First-principles data

According to HSE06, an Al vacancy near the interface of SiO2 on the polar faces of Al0.25Ga0.75N (3.9 Å into the Al0.25Ga0.75N from interface 2, the N face, (000-1), of Al0.25Ga0.75N against SiO2, at a site bonded to 4 N) (remark: one site in one model; the defect moves or rebonds away from this site; this method missed its lab check) has an A_iso(14N) of the atom with the highest spin population, q = +2 of 52.2 MHz. At the HSE06 level, a Si dangling bond (backed by three N) with added NH2 near the interface of Si3N4 on the polar faces of GaN (1.0 Å into the amorphous Si3N4 from interface 2, the N face, (000-1), of GaN against Si3N4) (remark: one site in one model; this method missed its lab check) shows an A_iso(14N) of the atom with the highest spin population, q = +1 of 34.9 MHz. According to HSE06, N_O near the SiO2/GaN polar-face interfaces (2.3 Å into the amorphous SiO2 from interface 1, the Ga face, (0001), of GaN against SiO2, at a site bonded to 2 Si) (remark: one site in one model; this method missed its lab check) has an A_iso(14N) of the atom with the highest spin population, q = +1 of 26.7 MHz. According to HSE06, N on O's site near the interface of amorphous Al2O3 on amorphous InGa3Zn2O8 (1.1 Å into the amorphous InGa3Zn2O8 from interface 1, at a site bonded to 2 Ga + 1 In) (remark: one site in one model; this method missed its lab check) has an A_iso(14N) of the atom with the highest spin population, q = +3 of 26.9 MHz.